First-principles data

r²SCAN run on C3NbTi5 (space group C2/m, monoclinic) finished: average surface energy of the equilibrium crystal shape = 2.079 J/m2, flatness of the crystal's equilibrium form = 1.26, elongation of the equilibrium crystal habit = 1, sphericity of the equilibrium crystal shape = 0.86, ΔEf (5 nm particle) = -0.448 eV/atom
r2SCAN+rVV10 run on CuZn7 (space group P-6m2) finished: average surface energy of the equilibrium crystal shape = 1.184 J/m2, Wulff area fraction of the main facet family = 32 %, flatness of the crystal's equilibrium form = 1, elongation of the equilibrium crystal habit = 1.05, sphericity of the equilibrium crystal shape = 0.94, ΔEf (5 nm particle) = 0.077 eV/atom